DFT results

Crystal; System; Method; Remark; Base-10 logarithm of the equilibrium fractional coverage of the intact adsorbate at 250 °C, without reactions
a-SiO₂ with a surface OH coverage of 4.1 per nm²; 1-octanethiol adsorbed, 2.90 nm² periodic slab, gas held at 10 Pa; transition-state theory on rev-vdW-DF2//r2SCAN+rVV10; "not checked against measurements; one patch of a glass that a learned potential made; the slab has a lower form"; -5.6